* Ir3BeGa2 (P4mm, no. 99): r2SCAN mass per unit volume 15.64 g/cm^3, decomposition energy (negative if stable) -1 meV per atom, cohesive energy 5.65 eV/atom, DOS at E_F 0.15 per eV per atom
* ZrNiSb (Pnma): r2SCAN mass per unit volume 8.45 g/cm^3, decomposition energy (negative if stable) 42 meV per atom, cohesive energy 4.98 eV/atom, DOS at E_F 0.48 per eV per atom
* HfCu6Ga4Al2 (Immm, no. 71): PBEsol mass per unit volume 8.35 g/cm^3, DOS at E_F 0.28 per eV per atom
* SrNpO4 (Cmmm): r2SCAN mass per unit volume 6.66 g/cm^3, decomposition energy (negative if stable) 99 meV per atom, cohesive energy 6.10 eV/atom
* ordered Zr0.8Ti0.2C (R-3m, no. 166): r2SCAN mass per unit volume 6.28 g/cm^3, decomposition energy (negative if stable) 39 meV per atom, cohesive energy 7.51 eV/atom, DOS at E_F 0.13 per eV per atom
* Ba2PdGeSi2 (P21, no. 4): r2SCAN+rVV10 mass per unit volume 5.52 g/cm^3, decomposition energy (negative if stable) 60 meV per atom, cohesive energy 4.40 eV/atom, DOS at E_F 0.46 per eV per atom
* ordered CoGa0.5Al0.5 (Fm-3m, no. 225): r2SCAN mass per unit volume 7.74 g/cm^3, decomposition energy (negative if stable) 2 meV per atom, cohesive energy 4.33 eV/atom, DOS at E_F 0.21 per eV per atom
* AuReN2 (P63/mmc, no. 194): PBEsol mass per unit volume 14.78 g/cm^3, decomposition energy (negative if stable) -22 meV per atom, DOS at E_F 0.18 per eV per atom
* FeNi4Al (P4/mmm): r2SCAN mass per unit volume 7.97 g/cm^3, decomposition energy (negative if stable) 17 meV per atom, cohesive energy 4.77 eV/atom, DOS at E_F 0.58 per eV per atom
* ScGa2Al3 (P4/mmm, no. 123): r2SCAN mass per unit volume 4.40 g/cm^3, cohesive energy 3.73 eV/atom, DOS at E_F 0.448 per eV per atom
* Mg2Sc3Hf3N8 (C2/m, no. 12): r2SCAN mass per unit volume 7.63 g/cm^3, decomposition energy (negative if stable) 16 meV per atom, cohesive energy 6.47 eV/atom, DOS at E_F 0.11 per eV per atom
* ilmenite-type CuVO3 (R-3, no. 148): r2SCAN+U mass per unit volume 5.47 g/cm^3, decomposition energy (negative if stable) 12 meV per atom
* Nb3Au2 (I4/mmm): optB86b-vdW mass per unit volume 12.71 g/cm^3, decomposition energy (negative if stable) -30 meV per atom, DOS at E_F 0.71 per eV per atom
* LaNi2Si2 (I4/mmm, no. 139): r2SCAN mass per unit volume 6.37 g/cm^3, decomposition energy (negative if stable) -9 meV per atom, cohesive energy 5.29 eV/atom, DOS at E_F 0.71 per eV per atom
* V2GeAs3 (C2/m, no. 12): r2SCAN mass per unit volume 6.87 g/cm^3, decomposition energy (negative if stable) 127 meV per atom, cohesive energy 3.97 eV/atom, DOS at E_F 0.32 per eV per atom
* Ta2O5 (C2/m, no. 12): r2SCAN mass per unit volume 7.59 g/cm^3, decomposition energy (negative if stable) 13 meV per atom, cohesive energy 7.34 eV/atom [experiment: Ta2O5 (phase not stated): density 8.2 g/cm³ (given as specific gravity); Ta2O5 (rhombic): cohesive energy 7.1745 eV per atom (0 K)]
* CsBaTa3Ru8In2Sn5 (Pmm2, no. 25): r2SCAN mass per unit volume 8.69 g/cm^3, decomposition energy (negative if stable) 75 meV per atom, cohesive energy 5.23 eV/atom, DOS at E_F 0.22 per eV per atom
* CsTa7Te4 (Cmmm, no. 65): r2SCAN+rVV10 mass per unit volume 10.41 g/cm^3, decomposition energy (negative if stable) 63 meV per atom, cohesive energy 6.11 eV/atom, DOS at E_F 0.62 per eV per atom
* MgAl2Ge2 (P-3m1, no. 164): r2SCAN mass per unit volume 3.78 g/cm^3, decomposition energy (negative if stable) -26 meV per atom, cohesive energy 3.46 eV/atom, DOS at E_F 0.09 per eV per atom
* TlPaHf23Si7O64 (P1, no. 1): r2SCAN mass per unit volume 9.24 g/cm^3, decomposition energy (negative if stable) 76 meV per atom, cohesive energy 7.36 eV/atom
* AlMo3Si2ON8H3 (Cm, no. 8): r2SCAN+rVV10 mass per unit volume 4.88 g/cm^3, decomposition energy (negative if stable) 41 meV per atom, cohesive energy 5.48 eV/atom
* Li3Ba3Sm2ScO9 (C2/c): r2SCAN+rVV10 mass per unit volume 5.90 g/cm^3, decomposition energy (negative if stable) 18 meV per atom
* MnFe2Sb2(PO4)5(SO4) (P1, no. 1): r2SCAN+U mass per unit volume 3.67 g/cm^3, decomposition energy (negative if stable) 34 meV per atom
* Mg5OsTe36O78 (P3): r2SCAN mass per unit volume 5.92 g/cm^3, decomposition energy (negative if stable) 24 meV per atom, cohesive energy 3.88 eV/atom